Formula, Symmetry, System, Functional, Remark, min. optical phonon freq. at Γ (imag. as negative) [cm-1]
In3PAs2, I-4m2, -, DFT-PBEsol, -, 48.47
Rb3MnF6, "I4/mmm, No. 139", -, PET-OMat-S (machine-learned potential), -, -96.49
RuIrO4, "Cmmm, No. 65", -, MACE-MPA-0 (machine-learned potential), -, 149.2
AuCuIn2, "P-3m1, No. 164", -, PET-OMat-S (machine-learned potential), -, 84.40
YSc2N3, "Immm, No. 71", -, DFT-PBEsol, -, 155.8
Cd5HgSe2Te4, "P3m1, No. 156", -, Stillinger-Weber (force field), -, 25.09
MgSnN2, P3m1, -, PBE+D3(BJ), -, 122.8
CdBeSeTe, P3m1, -, DFT-PBE, -, 49.48
PtCo2NiB4, "Pm, No. 6", -, MACE-MPA-0 (machine-learned potential), -, 97.76
HfMo2N3, "Cm, No. 8", -, PET-MAD-S 1.6 (machine-learned potential), -, 93.57
tetragonal WSi2, "I4/mmm, No. 139", "-2.4% (001) biaxial strain, out-of-plane dimension fixed", MACE-MPA-0 (machine-learned potential), -, 275.1
SiGeO4, "I4_1md, No. 109", uniaxially strained by -2% along [001], rigid-ion Morse (force field), -, 151.3
WC-type MoN, "P-6m2, No. 187", -, optB88-vdW, -, 465.5
Ni2Cu5, R-3m, -, MEAM (force field), -, 50.74
ScBAs2, "P3m1, No. 156", -, MACE-MPA-0 (machine-learned potential), doubtful: it relaxed to a cell whose proportions differ from the given one's by over 8%, 47.32
InBNP, "R3m, No. 160", -, DFT-PBE, -, 141.6
Co2GaAl, "P4/mmm, No. 123", uniaxially strained by +2% along [110], DFT-PBEsol, -, 183.7
purple plague (AuAl2), Fm-3m, -, PET-OMAD-S (machine-learned potential), -, 221.3
CuAu-ordered GaAlN2, P-4m2, +2% biaxial strain in the (001) plane, DFT-PBE, -, 254.9
BaCaTi2O6, I-42m, -, DFT-r2SCAN, -, -138.4
SnSiO4, "P-6m2, No. 187", -, MACE-MPA-0 (machine-learned potential), -, -133.2
HfNb2TiO8, "Pm, No. 6", -, SevenNet-0 (machine-learned potential), -, 63.33
Bi2SbTe2S, "P-3m1, No. 164", -, MACE-MPA-0 (machine-learned potential), -, 38.50
AuCr2RuO4, C2/m, -, MACE-MPA-0 (machine-learned potential), not the ground state, 82.20
CdZnSeTe, "Pmm2, No. 25", (001)-plane biaxial strain: -1%, DFT (LDA), -, 45.56
LiZnH2, "P4/mmm, No. 123", -, DFT-PBEsol, -, 152.0
MgGeN2, "P3m1, No. 156", (0001)-plane biaxial strain: -0.5%, PET-MAD-S 1.6 (machine-learned potential), -, 170.7
AlBNAs, "P-6m2, No. 187", in the AlBNP lattice, r2SCAN+D3(BJ), doubtful, -167.4
MgMnO2, P3m1, -, SevenNet-0 (machine-learned potential), -, 51.53
In4PbSiP4, "Amm2, No. 38", -, PET-OMAD-S (machine-learned potential), -, 24.88
Ga2CS, "P3m1, No. 156", (0001)-plane biaxial strain: +3%, DFT (LDA), -, 99.79
α-quartz SiO2, P3121, -1% biaxial strain in the (0001) plane, DFT-PBE, -, 116.5